Calculated properties

PBEsol ΔSCF on r²SCAN+rVV10 geometries predicts that an Al atom (bonded to 3 C, and to N of the surface) of intact adsorbed AlMe3 on NH-terminated TiN(111) (1 ML of NH on the sites of the next N layer) (θ = 1.08 nm⁻²) (remark: its lab check passed, but had no case like this; an idealized termination; its calibration, in a metal, may not carry over; the hole is probably overscreened in this small cell) has a core-level Al 2p3/2 binding energy (from the Fermi level, calibrated to one measured line) of 72.54 eV.